First-principles data

Crystal  Case  Functional  Result
a 5-atom Ag cluster on monolayer 1T-SnS2  lowest heaped or upright form  r2SCAN+rVV10  shortest Ag-Ag distance within the cluster 2.71 Å; shortest distance to a surface S atom 2.49 Å; net Bader charge on the cluster 1.12 e; net Hirshfeld spin moment on the cluster 0.0 μB; adhesion energy against the free cluster frozen in this shape (positive if bound) 3.99 eV
a 2-atom Ag cluster on W(110), with half a layer of O in threefold hollows (2×1)  lowest flat-lying form  r2SCAN+rVV10  shortest Ag-Ag distance within the cluster 2.80 Å; shortest distance to a surface W atom 2.80 Å; net Bader charge on the cluster -0.04 e; net Hirshfeld spin moment on the cluster 0.0 μB; adhesion energy against the free cluster frozen in this shape (positive if bound) 3.66 eV